Simulation summary

| Crystal | Space group | Case | Theory | Remark | Result |
|---|---|---|---|---|---|
| C10H7Cl2NO3S | P-1 | - | rVV10 | - | CBM effective mass 5.69 mₑ |
| Ag3P11 (silver phosphide) | Cm | - | r2SCAN meta-GGA | - | m_h* (harmonic average over directions) 0.353 mₑ |
| Sr2OsBiO6 (strontium osmium bismuth oxide) | R-3 | - | MACE-MPA-0 (machine-learned potential) | - | lowest zone-center optical phonon frequency (negative if imaginary) 78.64 cm^-1 |
| Nb2Ti4Cu3 intermetallic | P-3m1 | - | MS-PBEl | - | electronic DOS in a window of about ±0.2 eV centered on the Fermi energy 0.849 states/eV per atom |
| CsRbNaAs (cesium rubidium sodium arsenide) | P6_3mc | - | HSE06 hybrid DFT | doubtful: two programs disagree under PBEsol | m_h* (harmonic average over directions) 0.990 mₑ |
| Sc2GaAlN4 (scandium gallium aluminum nitride) | I-4 | - | r2SCAN meta-GGA | - | calculated minimum vertical band gap 3.327 eV |
| C4H12Br4FeP | F-43m | at 0.5 gigapascals | HISS | - | calculated bandgap 3.6 eV |
| Zr2FeIn3 intermetallic | P6_3/mmc | - | SOGGA11 | not the ground state | V/N 21 Å³/atom |